* LiInC2N4 [Pbcn, #60]: r2SCAN average on-site IFC (Li) 27 N/m, average on-site IFC (In) 224 N/m, average on-site IFC (C) 886 N/m, average on-site IFC (N) 509 N/m
* TiSrTeO6 [P312, #149], at 300 kelvin: r2SCAN ω at 50% κ_ph accumulation (100 nm grains) 75 cm-1, ω at 90% κ_ph accumulation (100 nm grains) 222 cm-1
* NiU3O10 [P-1]: r²SCAN+U mean phonon frequency ⟨ω⟩ for Ni atoms 208 cm-1, mean phonon frequency ⟨ω⟩ for U atoms 161 cm-1, mean phonon frequency ⟨ω⟩ for O atoms 382 cm-1
* lanthanum molybdenum oxide La2Mo2O7 [Pnnm, #58]: r²SCAN+U and HSE06 static dielectric constant κ 31.3
* ordered Ba0.5Sr0.5As3 [Cm, #8]: HSE06 + spin-orbit coupling carrier concentration n = p in the undoped material at 300 K 3.6e+18 cm⁻³, carrier concentration n = p in the undoped material at 600 K 2e+19 cm⁻³, carrier concentration n = p in the undoped material at 900 K 4.5e+19 cm⁻³
* Ca2Ba2As2O [I4/mmm, #139]: HSE06 + spin-orbit coupling intrinsic conductivity per unit relaxation time (σ/τ) at T = 600 K 0.00026 ×10¹⁸ per Ω m s, intrinsic conductivity per unit relaxation time (σ/τ) at T = 900 K 0.011 ×10¹⁸ per Ω m s
* BaInTaO5 [C2/c], electrons: r²SCAN + spin-orbit coupling Seebeck coefficient S at T = 900 K and doping concentration 1e+18 cm⁻³ -549 μV K⁻¹, Seebeck coefficient S at T = 900 K and doping concentration 1e+19 cm⁻³ -352 μV K⁻¹, Seebeck coefficient S at T = 900 K and doping concentration 1e+20 cm⁻³ -169 μV K⁻¹
* yttrium magnesium platinum oxide Y2MgPtO6 [P21/c, #14], electrons in the conduction band: HSE06 + spin-orbit coupling Seebeck coefficient S at T = 900 K and doping concentration 1e+18 cm⁻³ -798 μV K⁻¹, Seebeck coefficient S at T = 900 K and doping concentration 1e+19 cm⁻³ -599 μV K⁻¹, Seebeck coefficient S at T = 900 K and doping concentration 1e+20 cm⁻³ -401 μV K⁻¹, Seebeck coefficient S at T = 900 K and doping concentration 1e+21 cm⁻³ -205 μV K⁻¹
* ZnS [P3m1], at 600 K: r2SCAN force from third-order IFCs as % of that from second-order IFCs at classical thermal displacements 28, 4ph percentage of the scattering rate of heat-carrying modes 30, coherence contribution to lattice thermal conductivity in percent 4
* 1T-platinum ditelluride: r²SCAN+rVV10 mean linear CTE at 300 K 11.7 ppm/°C, full-QHA average linear expansion coefficient α at 300 K 13.9 ppm/°C, electronic contribution to the thermal expansion coefficient -0.1 ppm/°C, average Gruneisen parameter at 300 K 0.96, thermal pressure coefficient at 300 K 1.6 MPa/K, zero-point volume expansion 0.24 % of volume [measured: linear thermal expansion coefficient 27 10⁻⁶/K (Cd(OH)2 type, powder, along c, 293 to 864 K, high-temperature X-ray diffraction)]
* gallium chromium molybdenum oxide GaCrMoO6 [P42nm, #102], at 600 kelvin: r²SCAN+U force from third-order IFCs as % of that from second-order IFCs at classical thermal displacements 20, 4ph percentage of the scattering rate of heat-carrying modes 11, coherence contribution to lattice thermal conductivity in percent 22
* PdPtF6 [P21/c]: r2SCAN vibrational Helmholtz free energy at 50 K 54 meV/atom, vibrational Helmholtz free energy at 100 K 51 meV/atom, vibrational Helmholtz free energy at 200 K 38 meV/atom, vibrational Helmholtz free energy at 298 K 17 meV/atom, vibrational Helmholtz free energy at 600 K -87 meV/atom, vibrational Helmholtz free energy at 1000 K -282 meV/atom
* hexagonal niobium diboride: r2SCAN mean linear CTE at 300 K 6.4 ppm/°C, mean α_L (300–1000 K) 8.1 ppm/°C, full-QHA average linear expansion coefficient α at 300 K 6.6 ppm/°C, electronic contribution to the thermal expansion coefficient 0.1 ppm/°C, average Gruneisen parameter at 300 K 1.84, thermal pressure coefficient at 300 K 5.5 MPa/K [measured: linear thermal expansion coefficient 7.9 10⁻⁶/K (293 to 1273 K)]
* Hg6Si2O7 [C2/m], at 300 K: r2SCAN lattice heat conductivity 1.5 W m⁻¹ K⁻¹, κ_lat without phonon-isotope scattering 1.5 W m⁻¹ K⁻¹, lattice thermal conductivity at a crystallite size of 100 nm 1.3 W m⁻¹ K⁻¹, lattice thermal diffusivity α_L 0.81 mm²/s, C_V/V 1.91 MJ/(m³ K), anharmonic phonon linewidth as a percentage of phonon frequency (weighted by heat capacity) 4.3
* defect pyrochlore TcPbO3: r2SCAN arithmetic mean of the phonon frequencies 303 cm-1, Θ_D from the first moment of the phonon DOS 581 K, widest gap in the phonon density of states 8 cm-1, zero-point energy (ZPE) 56.3 meV/atom, specific isochoric heat capacity c_v at T = 298 K 0.286 J g⁻¹ K⁻¹
* barium arsenide Ba3As14 [P21/c, #14]: r²SCAN and r²SCAN+rVV10 optical permittivity ε_opt 9.58, ionic dielectric constant 5.57, refractive index 3.09, linear birefringence 0.243, reflectance R (hν < E_g) 0.262, α_e 83.7 Å³ per formula unit